We ran LDA on the point defect Cd_Te^{0} (site 6 of 6) in trigonal ordered Cd0.5Hg0.5Te (space group P3m1) (36-atom cell) and found that its largest single-site spin moment (m_max) is 0.001 Bohr magnetons.

When a sheet of ZrGeSeTe3 (space group Cmc21) (2 layers) is calculated with HISS+SOC, the calculated bandgap is 1.4 eV.

We ran optB86b-vdW on zinc-blende scandium(III) nitride and found that its Hill-averaged shear modulus GH is 43.34 GPa, its Hill-averaged Young's modulus is 118.3 GPa, its c11 is 175.0 GPa, its c12 is 131.7 GPa, its c44 is 68.72 GPa and its Voigt-Reuss-Hill Poisson ratio ν_VRH is 0.365.

We ran HSE06+D3(BJ) on the point defect As_S (site 1 of 3) in trigonal ordered HfS1.5Se0.5 (space group P3m1) (1 in 12) (remark: doubtful) and found that its calculated largest Eg near the Fermi energy is 0.796 eV, its total spin magnetic moment of the cell is 0.500 Bohr magnetons and its largest single-site spin moment (m_max) is 0.150 Bohr magnetons.

We ran HSE06 on a tetragonal K2SCl4Br2(101) slab (space group I4/m) (17.0 Å film) and found that its E_vac − E_VBM is 6.7 eV.

When tetragonal Cs2AgBiI2Br4 (space group I4/mmm) is calculated with PBEsol, the V/N is 38 Å³/atom.

We ran r2SCAN on a tetragonal HfNi2Si2(100) slab (space group P4/nmm) (3.7 Å film) and found that its work function is 4.5 eV.

When the point defect In_Sn (11-fold site) in orthorhombic Sr3Sn5 (space group Cmcm) (1 in 20) is calculated with HSE06 (remark: doubtful: it includes the strain energy of another functional's geometry), the substitution energy is 0.1 eV.

We ran r²SCAN+SOC on the point defect In_Sn (site 2 of 4) in triclinic Au5GaSn4 (space group P1) (1 in 12) and found that its D(E) averaged from about 0.4 eV below to about 0.4 eV above EF is 0.371 states/eV per atom.

We ran PBEsol on a (11-20) slab of rhombohedral potassium hexafluorobromate(V) (space group R-3m) (7.7 Å film) and found that its E_vac − E_VBM is 8.5 eV.

We ran MACE-MPA-0 (machine-learned potential) on Ge substituting for Ni in L12 Ni3Sn (space group Pm-3m) (1 in 24) and found that its substitution energy is 0.7 eV.

When the point defect V_Ni^{0} (11-fold site) in tetragonal Ni5GeSi (space group P4/mmm) (28-atom cell) is calculated with r2SCAN, the average outward displacement of the defect's nearest neighbors is -0.029 Å and the largest displacement magnitude among host-lattice atoms is 0.114 Å.

We ran PBEsol on the point defect Fe_Zr in orthorhombic zirconium oxide (space group Pca21) (1 in 8) and found that its substitution energy is 8.1 eV.

We ran MACE-MPA-0 (machine-learned potential) on tetragonal Rb10CuAuO4Te2 (space group I4/mmm) and found that its ΔEf is -1.1 eV atom⁻¹.

We ran r2SCAN on monoclinic Ga20SnP15Sb6 (space group Cm) and found that its length of lattice vector a is 6.974 Å, its unit cell dimension b is 12.06 Å and its c-axis length is 23.03 Å.

When a neutral Sb-on-In antisite in In2SbBi (space group P-4m2) (32-atom cell, from the pure elements) is calculated with r²SCAN+D4, the defect formation energy is 1.5 eV.